{"formula": "trigonal In3Ga2AlN6", "sg": "P3m1", "xc": "PET-OMat-S (machine-learned potential)", "lowest zone-centre optic mode frequency (negative when imaginary) [cm⁻¹]": 56.37}
{"formula": "orthorhombic CsNC", "sg": "Amm2", "case": "lattice fixed to that of CsNO", "xc": "GGA-PBEsol", "lowest zone-centre optic mode frequency (negative when imaginary) [cm⁻¹]": 127.3}
{"formula": "orthorhombic ZnCuOS", "sg": "Pmmm", "xc": "MACE-MPA-0 (machine-learned potential)", "lowest zone-centre optic mode frequency (negative when imaginary) [cm⁻¹]": -236.9}
{"formula": "wurtzite ZnTe", "xc": "revPBE+D3(BJ)", "lowest zone-centre optic mode frequency (negative when imaginary) [cm⁻¹]": 32.46}
{"formula": "greenockite (CdS)", "case": "biaxially strained by +2% in the (10-10) plane, cell otherwise fixed", "xc": "vdW-DF-cx", "lowest zone-centre optic mode frequency (negative when imaginary) [cm⁻¹]": 35.71}
{"formula": "hexagonal Zn4InAlO7", "sg": "P6_3/mmc", "xc": "SevenNet-l3i5 (machine-learned potential)", "lowest zone-centre optic mode frequency (negative when imaginary) [cm⁻¹]": 26.52}
{"formula": "tetragonal YSc2N3", "sg": "I4/mmm", "case": "biaxial ε∥ = +0.8%, (001) plane", "xc": "PET-OMat-S (machine-learned potential)", "lowest zone-centre optic mode frequency (negative when imaginary) [cm⁻¹]": 119.1}
{"formula": "trigonal Al3AsSb2", "sg": "P3m1", "xc": "LDA", "lowest zone-centre optic mode frequency (negative when imaginary) [cm⁻¹]": 48.48}